With r2SCAN meta-GGA, we obtain for the (10-12) surface plane of 2H-CuInO2 (top layer O, then CuO) a theoretical energy gap at the surface of 0.46 eV. With r2SCAN meta-GGA, we obtain for the (110) surface of KGdW2O8 in C2/c (ending in 3 O over W2O2) a theoretical energy gap at the surface of 3.58 eV. Calculations on the (010) surface plane of monoclinic IrPSb in P2_1/c (top layer P, then Sb) with r2SCAN meta-GGA yield a theoretical energy gap at the surface of 0.32 eV. Calculations on the (10-2) surface of Rb2Ni(SeO4)2·6H2O in P21/c (ending in half a plane of H over half a plane of H and H) with r2SCAN+U yield a theoretical energy gap at the surface of 4.32 eV. With r2SCAN meta-GGA, we obtain for the (10-12) surface plane of hexagonal Ca6MnN5 in P6_3/mcm (top layer Ca, then N) a theoretical energy gap at the surface of 0.63 eV. With r2SCAN+U, we obtain for the (010) surface plane of monoclinic AlO8VW2 in P2/c (top layer 4 O, then AlV) a theoretical energy gap at the surface of 0.81 eV. With r2SCAN meta-GGA, we obtain for the (0001) surface of AlRhO3 in P63/mmc (ending in half a plane of AlO over O) a theoretical energy gap at the surface of 1.93 eV. Calculations on the (001) surface plane of monoclinic C5H10ErNO8 in P2_1 (top layer HO (out of CHO), then H, C (out of CHO) and H) with r2SCAN+rVV10 (remark: 4f levels left out) yield a theoretical energy gap at the surface of 4.80 eV. Calculations on the (001) surface plane of tetragonal CaNSbSr2 in P4/mmm (top layer half a plane of Sr2N, then CaSb) with r2SCAN+rVV10 yield a theoretical energy gap at the surface of 0.42 eV. With r2SCAN+rVV10, we obtain for the (102) surface plane of triclinic C7H6CuMo2N4O7 in P-1 (top layer O (out of OH), then O, O, H (out of OH) and MoC3OH3) a theoretical energy gap at the surface of 1.65 eV. With r2SCAN meta-GGA, we obtain for the (101) surface plane of orthorhombic NbO5V in Pnma (top layer half a plane of O, then Nb) a theoretical energy gap at the surface of 1.93 eV. Calculations on the (01-12) surface plane of rhombohedral ordered Hf0.5Ti0.5F3 in R-3m (top layer F, then HfTiF4) with r2SCAN+U yield a theoretical energy gap at the surface of 1.52 eV. With r2SCAN+rVV10, we obtain for the (001) surface plane of tetragonal Au2F12Sr in P-4m2 (top layer F, then AuF4) a theoretical energy gap at the surface of 2.28 eV. With r2SCAN meta-GGA, we obtain for the (001) surface plane of orthorhombic BaO7SrTa2 in Immm (top layer Ba, then 2 O) a theoretical energy gap at the surface of 2.74 eV. With r2SCAN+U, we obtain for the (011) surface plane of monoclinic Ba2CrO4 in P2_1/c (top layer O, then O and Ba) a theoretical energy gap at the surface of 0.88 eV. With r2SCAN+rVV10, we obtain for the (-111) surface of C12H36AgBiI12N4 in P-1 (ending in H (out of C2NH) over half a plane of C2H6I2, H, H, HI, C2N (out of C2NH) and C) a theoretical energy gap at the surface of 2.32 eV. Calculations on the (100) surface plane of monoclinic CH3CoNa3O7P2 in P2_1/m (top layer O (out of PO), then 2 H, C, P (out of PO) and Na) with r2SCAN+rVV10 yield a theoretical energy gap at the surface of 1.78 eV. Calculations on the (100) surface of RbCaBr3 in Pnma (ending in 2 Br over Rb) with r2SCAN+rVV10 yield a theoretical energy gap at the surface of 4.88 eV. With r2SCAN meta-GGA, we obtain for the (11-1) surface of LuNbO4 in P2/c (ending in O over 2 O) a theoretical energy gap at the surface of 3.66 eV. Calculations on the (10-1) surface plane of monoclinic FeGa2O12P3 in C2 (top layer O, then O and GaPO2) with r2SCAN+U yield a theoretical energy gap at the surface of 2.43 eV. With r2SCAN meta-GGA, we obtain for the (310) surface of Zn2AlO2N in Cmc21 (ending in ZnO over ZnAlON) a theoretical energy gap at the surface of 2.30 eV. With r2SCAN+rVV10, we obtain for the (100) surface of Mg3CdSe4 in P-43m (ending in half a plane of Mg over 2 Se) a theoretical energy gap at the surface of 2.60 eV. With r2SCAN+rVV10, we obtain for the (201) surface of K2Te3 in Pnma (ending in 2 Te over Te) a theoretical energy gap at the surface of 0.82 eV. Calculations on the (101) surface of stannite Cu2HgSiTe4 in I-42m (ending in half a plane of Hg over Te) with r2SCAN+rVV10 yield a theoretical energy gap at the surface of 0.30 eV. With r2SCAN meta-GGA, we obtain for the (10-14) surface plane of rhombohedral B2InO6Y in R-3 (top layer O, then O and YInB2O2) a theoretical energy gap at the surface of 3.90 eV. With r2SCAN meta-GGA, we obtain for the (101) surface plane of orthorhombic As4Cd2Ge in Pnma (top layer 2 Cd, then As) a theoretical energy gap at the surface of 0.39 eV. Calculations on the (21-34) surface plane of rhombohedral O12ReTm6 in R-3 (top layer O12ReTm6, then O12ReTm6) with r2SCAN meta-GGA (remark: 4f levels left out) yield a theoretical energy gap at the surface of 0.22 eV. Calculations on the (01-12) surface plane of rhombohedral ordered Ga1.5Al0.5O3 in R-3 (top layer 2 O, then GaAl, 2 O and 2 Ga) with r2SCAN meta-GGA yield a theoretical energy gap at the surface of 3.08 eV. Calculations on the (001) surface plane of orthorhombic HN2P in P2_12_12_1 (top layer H, then N and P) with r2SCAN meta-GGA yield a theoretical energy gap at the surface of 4.57 eV. With r2SCAN meta-GGA, we obtain for the (001) surface plane of triclinic O12PRbS2Sb2 in P-1 (top layer half a plane of O, then S, 2 O, half a plane of O and Rb) a theoretical energy gap at the surface of 4.72 eV. Calculations on the (103) surface plane of tetragonal Al2MnTe4 in I-42m (top layer Te, then Al) with r2SCAN+rVV10 yield a theoretical energy gap at the surface of 1.29 eV. Calculations on the (001) surface plane of monoclinic C4H16I4N2O2Pb in P2_1/c (top layer I (out of HI), then H, H (out of HI) and H) with r2SCAN+rVV10 yield a theoretical energy gap at the surface of 2.28 eV.